Relaxed structures from a DFT study of CH3N(C)CHCHO adsorbed on Co(0001)

They can include metastable forms and reference structures, such as a clean host or a free molecule. Learned potentials proposed many of the starting structures, and made any amorphous part.

A slab (C4Co64H5NO, net moment 102.3 μB), relaxed in rev-vdW-DF2 with the first 32 atoms held:
75
Lattice="9.913 0 0 -4.9565 8.5849 0 0 0 22.5" pbc="T T F"
Co 0 1.431 6
Co 2.478 1.431 6
Co 4.957 1.431 6
Co 7.435 1.431 6
Co -1.239 3.577 6
Co 1.239 3.577 6
Co 3.717 3.577 6
Co 6.196 3.577 6
Co -2.478 5.723 6
Co 0 5.723 6
Co 2.478 5.723 6
Co 4.957 5.723 6
Co -3.717 7.87 6
Co -1.239 7.87 6
Co 1.239 7.87 6
Co 3.717 7.87 6
Co 1.239 0.715 8.001
Co 3.717 0.715 8.001
Co 6.196 0.715 8.001
Co 8.674 0.715 8.001
Co 0 2.862 8.001
Co 2.478 2.862 8.001
Co 4.957 2.862 8.001
Co 7.435 2.862 8.001
Co -1.239 5.008 8.001
Co 1.239 5.008 8.001
Co 3.717 5.008 8.001
Co 6.196 5.008 8.001
Co -2.478 7.154 8.001
Co 0 7.154 8.001
Co 2.478 7.154 8.001
Co 4.957 7.154 8.001
Co 0.007 1.421 10.021
Co 2.483 1.426 10.032
Co 4.959 1.432 10.027
Co 7.441 1.429 10.021
Co -1.229 3.587 10.035
Co 1.25 3.577 10.037
Co 3.717 3.577 10.039
Co 6.199 3.576 10.026
Co -2.466 5.717 10.036
Co 2.473 5.704 10.041
Co 4.952 5.715 10.033
Co -3.708 7.862 10.031
Co -1.223 7.858 10.041
Co 1.235 7.86 10.045
Co 3.724 7.86 10.023
Co 0.011 5.736 10.093
Co 8.681 0.726 11.948
Co 0 2.798 11.941
Co 1.247 0.703 11.973
Co 3.715 0.741 11.966
Co 6.191 0.764 11.962
Co 2.489 2.831 11.974
Co 4.955 2.876 11.97
Co 7.427 2.859 11.958
Co -1.252 4.971 12.028
Co 6.191 5.007 11.962
Co -2.482 7.162 11.962
Co 2.499 7.233 11.974
Co 4.989 7.157 11.96
Co 1.192 4.921 12.122
Co 3.765 4.992 12.065
Co -0.027 7.269 12.131
C 2.493 5.727 13.152
O -0.162 5.062 13.676
C -0.293 6.38 13.973
N 2.186 6.747 14.028
C 0.832 7.25 14.051
H -1.21 6.663 14.506
H 0.733 8.175 14.623
H 4.096 6.798 14.867
C 3.088 7.152 15.114
H 3.094 8.248 15.192
H 2.751 6.707 16.064

A slab (C4Co64H5NO, net moment 102.8 μB), relaxed in rev-vdW-DF2 with the first 32 atoms held:
75
Lattice="9.913 0 0 -4.9565 8.5849 0 0 0 22.5" pbc="T T F"
Co 0 1.431 6
Co 2.478 1.431 6
Co 4.957 1.431 6
Co 7.435 1.431 6
Co -1.239 3.577 6
Co 1.239 3.577 6
Co 3.717 3.577 6
Co 6.196 3.577 6
Co -2.478 5.723 6
Co 0 5.723 6
Co 2.478 5.723 6
Co 4.957 5.723 6
Co -3.717 7.87 6
Co -1.239 7.87 6
Co 1.239 7.87 6
Co 3.717 7.87 6
Co 1.239 0.715 8.001
Co 3.717 0.715 8.001
Co 6.196 0.715 8.001
Co 8.674 0.715 8.001
Co 0 2.862 8.001
Co 2.478 2.862 8.001
Co 4.957 2.862 8.001
Co 7.435 2.862 8.001
Co -1.239 5.008 8.001
Co 1.239 5.008 8.001
Co 3.717 5.008 8.001
Co 6.196 5.008 8.001
Co -2.478 7.154 8.001
Co 0 7.154 8.001
Co 2.478 7.154 8.001
Co 4.957 7.154 8.001
Co 0.009 1.429 10.025
Co 2.484 1.429 10.032
Co 7.431 1.421 10.037
Co -1.231 3.572 10.029
Co 1.245 3.572 10.025
Co 3.723 3.575 10.025
Co 6.204 3.571 10.027
Co -2.469 5.72 10.026
Co 0.007 5.731 10.036
Co 4.962 5.72 10.047
Co -3.711 7.868 10.018
Co 1.236 7.872 10.025
Co 4.967 1.426 10.052
Co 2.488 5.729 10.053
Co -1.229 7.864 10.051
Co 3.718 7.859 10.052
Co 1.241 0.703 11.972
Co 3.687 0.733 11.97
Co 8.718 0.745 11.958
Co 6.206 0.759 12.034
Co 0.003 2.859 11.969
Co 2.489 2.866 11.973
Co 4.961 2.87 11.973
Co 7.441 2.862 11.968
Co -1.238 5.002 11.967
Co 1.235 4.955 11.957
Co 6.219 4.994 11.97
Co -2.483 7.147 11.97
Co -0.034 7.122 12.032
Co 4.985 7.139 12.042
Co 3.74 4.996 12.05
Co 2.506 7.135 12.085
C 3.726 6.467 13.288
O 1.271 7.843 13.43
N 3.637 6.519 14.642
H 5.406 5.418 14.836
C 1.482 7.704 14.756
C 2.562 7.102 15.311
H 0.699 8.121 15.395
C 4.758 6.04 15.463
H 5.337 6.894 15.849
H 4.371 5.442 16.3
H 2.621 7.056 16.397

A slab (C4Co64H5NO, net moment 101.9 μB), relaxed in rev-vdW-DF2 with the first 32 atoms held:
75
Lattice="9.913 0 0 -4.9565 8.5849 0 0 0 22.5" pbc="T T F"
Co 0 1.431 6
Co 2.478 1.431 6
Co 4.957 1.431 6
Co 7.435 1.431 6
Co -1.239 3.577 6
Co 1.239 3.577 6
Co 3.717 3.577 6
Co 6.196 3.577 6
Co -2.478 5.723 6
Co 0 5.723 6
Co 2.478 5.723 6
Co 4.957 5.723 6
Co -3.717 7.87 6
Co -1.239 7.87 6
Co 1.239 7.87 6
Co 3.717 7.87 6
Co 1.239 0.715 8.001
Co 3.717 0.715 8.001
Co 6.196 0.715 8.001
Co 8.674 0.715 8.001
Co 0 2.862 8.001
Co 2.478 2.862 8.001
Co 4.957 2.862 8.001
Co 7.435 2.862 8.001
Co -1.239 5.008 8.001
Co 1.239 5.008 8.001
Co 3.717 5.008 8.001
Co 6.196 5.008 8.001
Co -2.478 7.154 8.001
Co 0 7.154 8.001
Co 2.478 7.154 8.001
Co 4.957 7.154 8.001
Co 2.481 1.433 10.048
Co 4.963 1.426 10.025
Co 7.428 1.429 10.044
Co 3.706 3.571 10.025
Co 6.217 3.574 10.015
Co -2.475 5.717 10.026
Co 0.006 5.715 10.029
Co 2.48 5.722 10.028
Co 4.961 5.719 10.029
Co -3.716 7.871 10.027
Co -1.231 7.858 10.02
Co 1.243 7.88 10.045
Co 3.722 7.867 10.032
Co 0.001 1.44 10.055
Co -1.216 3.563 10.055
Co 1.238 3.559 10.06
Co 3.699 0.637 11.976
Co 1.228 0.691 11.983
Co 8.647 0.7 11.96
Co 2.524 2.868 12.047
Co 4.972 2.935 11.978
Co 7.446 2.88 11.97
Co -1.244 5.023 11.966
Co 1.258 5.026 11.966
Co 3.723 5.02 11.961
Co 6.195 5.01 11.968
Co -2.487 7.126 11.954
Co 0.013 7.125 11.965
Co 4.951 7.149 11.969
Co 2.476 7.167 11.974
Co 6.212 0.707 12.093
Co -0.012 2.882 12.115
C 4.921 1.525 13.155
C 1.505 1.977 13.745
H 1.353 0.82 13.782
N 3.879 1.353 14.042
C 2.861 2.406 14.004
O 0.443 2.716 13.995
H 3.033 3.255 14.677
H -0.175 8.351 15.064
C 4 0.516 15.242
H 3.044 0.014 15.439
H 4.273 1.142 16.107

A slab (C4Co64H5NO, net moment 102.5 μB), relaxed in rev-vdW-DF2 with the first 32 atoms held:
75
Lattice="9.913 0 0 -4.9565 8.5849 0 0 0 22.5" pbc="T T F"
Co 0 1.431 6
Co 2.478 1.431 6
Co 4.957 1.431 6
Co 7.435 1.431 6
Co -1.239 3.577 6
Co 1.239 3.577 6
Co 3.717 3.577 6
Co 6.196 3.577 6
Co -2.478 5.723 6
Co 0 5.723 6
Co 2.478 5.723 6
Co 4.957 5.723 6
Co -3.717 7.87 6
Co -1.239 7.87 6
Co 1.239 7.87 6
Co 3.717 7.87 6
Co 1.239 0.715 8.001
Co 3.717 0.715 8.001
Co 6.196 0.715 8.001
Co 8.674 0.715 8.001
Co 0 2.862 8.001
Co 2.478 2.862 8.001
Co 4.957 2.862 8.001
Co 7.435 2.862 8.001
Co -1.239 5.008 8.001
Co 1.239 5.008 8.001
Co 3.717 5.008 8.001
Co 6.196 5.008 8.001
Co -2.478 7.154 8.001
Co 0 7.154 8.001
Co 2.478 7.154 8.001
Co 4.957 7.154 8.001
Co 0.001 1.423 10.036
Co 2.485 1.427 10.034
Co 4.968 1.423 10.036
Co -1.228 3.572 10.027
Co 1.252 3.573 10.031
Co 3.718 3.569 10.029
Co 6.198 3.572 10.027
Co -2.472 5.718 10.034
Co 0.011 5.72 10.027
Co 2.486 5.727 10.037
Co 4.958 5.719 10.028
Co -3.708 7.87 10.032
Co -1.236 7.87 10.033
Co 7.442 1.42 10.058
Co 1.245 7.866 10.051
Co 3.726 7.865 10.052
Co 1.246 0.714 11.977
Co 3.719 0.714 11.977
Co 6.167 0.726 12.036
Co 8.709 0.725 12.033
Co 2.483 2.837 11.974
Co 0.009 2.869 11.967
Co 4.957 2.867 11.966
Co 7.438 2.894 11.959
Co -1.23 5.002 11.971
Co 1.218 4.984 12.028
Co 3.747 4.981 12.024
Co 6.195 5.001 11.972
Co -2.474 7.142 11.978
Co -0.048 7.141 11.958
Co 5.015 7.139 11.961
Co 2.488 7.163 12.082
C 2.495 5.719 13.233
O 2.466 8.538 13.468
N 2.482 5.791 14.595
H 2.373 3.705 14.74
C 2.436 8.246 14.783
C 2.449 6.992 15.299
H 7.357 0.527 15.449
C 2.606 4.559 15.386
H 3.634 4.454 15.769
H 1.896 4.589 16.224
H 2.428 6.885 16.383

A slab (C4Co64H5NO, net moment 102 μB), relaxed in rev-vdW-DF2 with the first 32 atoms held:
75
Lattice="9.913 0 0 -4.9565 8.5849 0 0 0 22.5" pbc="T T F"
Co 0 1.431 6
Co 2.478 1.431 6
Co 4.957 1.431 6
Co 7.435 1.431 6
Co -1.239 3.577 6
Co 1.239 3.577 6
Co 3.717 3.577 6
Co 6.196 3.577 6
Co -2.478 5.723 6
Co 0 5.723 6
Co 2.478 5.723 6
Co 4.957 5.723 6
Co -3.717 7.87 6
Co -1.239 7.87 6
Co 1.239 7.87 6
Co 3.717 7.87 6
Co 1.239 0.715 8.001
Co 3.717 0.715 8.001
Co 6.196 0.715 8.001
Co 8.674 0.715 8.001
Co 0 2.862 8.001
Co 2.478 2.862 8.001
Co 4.957 2.862 8.001
Co 7.435 2.862 8.001
Co -1.239 5.008 8.001
Co 1.239 5.008 8.001
Co 3.717 5.008 8.001
Co 6.196 5.008 8.001
Co -2.478 7.154 8.001
Co 0 7.154 8.001
Co 2.478 7.154 8.001
Co 4.957 7.154 8.001
Co 0.004 1.429 10.021
Co 2.486 1.435 10.027
Co 4.953 1.439 10.034
Co 7.434 1.423 10.021
Co -1.231 3.579 10.022
Co 1.245 3.58 10.026
Co 6.195 3.571 10.028
Co 0.001 5.727 10.025
Co 2.492 5.714 10.029
Co -3.711 7.866 10.044
Co -1.241 7.868 10.019
Co 1.231 7.867 10.029
Co 3.713 7.862 10.013
Co 3.732 3.591 10.061
Co -2.486 5.719 10.057
Co 4.955 5.704 10.077
Co 8.672 0.728 11.949
Co 7.49 2.834 11.941
Co 1.252 0.748 11.962
Co 3.708 0.71 11.961
Co 6.194 0.712 11.96
Co 0.014 2.856 11.963
Co 2.47 2.863 11.964
Co 4.981 2.856 12.019
Co -1.209 4.993 11.973
Co 1.219 5.005 11.96
Co -0.014 7.152 11.971
Co 2.434 7.171 11.951
Co 4.915 7.219 11.979
Co 6.258 4.95 12.14
Co 3.628 5.054 12.124
Co -2.453 7.163 12.075
C -3.702 6.46 13.204
O 5.443 3.819 13.692
C 4.237 4.362 13.985
C 4.043 5.772 14.048
N 5.16 6.693 14.055
H 3.526 3.709 14.508
H 3.184 6.149 14.608
H -3.875 8.383 14.913
C 5.232 7.676 15.145
H 4.277 8.217 15.208
H 5.439 7.161 16.096
